{"formula": "rhombohedral F3Ga", "lab value": "band gap = 9.8 eV", "xc": "optB88-vdW", "calculated band gap [eV]": 4.57}
{"formula": "orthorhombic Ag3CuIn8", "sg": "C222", "xc": "PET-MAD-S 1.6 (machine-learned potential)", "lowest optical phonon at the zone centre (negative if imaginary) [cm⁻¹]": 30.15}
{"formula": "monoclinic N2OTiZr", "sg": "Cm", "xc": "GGA-PBEsol", "energy of formation [eV/atom]": -2.10}
{"formula": "TiYAl2O6", "sg": "P4/mmm", "case": "at 20 GPa", "xc": "GGA-PBEsol", "net moment [μB/atom]": 0.10}
{"formula": "trigonal Re4S4Se3Te", "sg": "P3m1", "xc": "DFT-LDA", "net moment [μB/atom]": 0.00}
{"formula": "B3NP2", "sg": "P3m1", "case": "+0.75% uniaxial strain along [11-20]", "xc": "PET-OMAD-S (machine-learned potential)", "energy relative to the unstrained cell [meV/atom]": 0.460, "uniaxial stress, positive in tension [GPa]": 2.149}
{"formula": "trigonal SSeZn2", "sg": "P3m1", "case": "(0001) biaxial strain, ε∥ = +2%, ε⊥ = 0", "xc": "HSE06@PBE", "calculated band gap [eV]": 2.45}
{"formula": "Ga7N4As3", "sg": "R3m", "xc": "GGA-PBE", "density [g/cm³]": 5.529, "mean distance to the nearest neighbour [Å]": 2.085, "lattice constant a [Å]": 3.559, "lattice constant c [Å]": 63.13, "mean distance from the N site to its 4 nearest neighbours [Å]": 2.086}
{"formula": "trigonal Cd3Hg3Se2Te4", "sg": "P3m1", "xc": "Stillinger-Weber (force field)", "volume [Å³/atom]": 31.7}
{"formula": "SnCd3Se2Te2", "sg": "Pm", "case": "on the lattice of SnGe3Se2Te2", "xc": "DFT-LDA", "calculated band gap [eV]": 0.00}
{"formula": "B-Nb2O5", "lab value": "Nb2O5 (amorphous): band gap = 3.4 eV", "xc": "HSE06@PBE", "calculated band gap [eV]": 4.56}
{"formula": "rhombohedral Hf3N8Sn3", "sg": "R-3m", "xc": "GGA-PBEsol", "lattice constant a [Å]": 6.395, "lattice constant c [Å]": 15.57, "density [g/cm³]": 9.066, "mean distance to the nearest neighbour [Å]": 2.114, "shortest distance from Hf to its first shell of neighbours [Å]": 2.171, "longest distance from Hf to its first shell of neighbours [Å]": 2.176}